Simulation summary

The etch step (*NH)(*O)2SiF + H2O(g) → (*NH)(*O)SiF(OH) + *OH (H2O breaking the Si-O back bond; NH in place of one of the site's O neighbours) on α-cristobalite SiO2(101) at a single-silanol coverage of 4.9 groups/nm² (1.63 nm² surface cell) was studied in HSE06-D3(BJ)//r2SCAN+rVV10 with a CCSD(T) cluster correction (remark: r2SCAN+rVV10 missed its lab check on barriers; a higher saddle may lie on the way), where its barrier height ΔE‡ above the adsorbed pre-reaction complex equals 1.99 eV, its TS energy relative to isolated reactants equals 1.35 eV and its reverse barrier height equals 1.27 eV. Within r2SCAN+rVV10, the reaction GeCl2(g) → GeCl2* (addition to dangling bonds; the Ge atom bridges the two sites) at the two atoms of the upper terrace's last dimer (bare Si and bare Si) on otherwise H-covered Si(001)-2×1 with rebonded SB steps (4.73 nm² cell) (remark: this method missed its lab check on barriers; a lower path may exist) is found to have a ΔE‡ (from the adsorbed state) of 0.34 eV, an E_TS relative to separated reactants of -1.05 eV and an activation energy of the reverse reaction of 0.86 eV.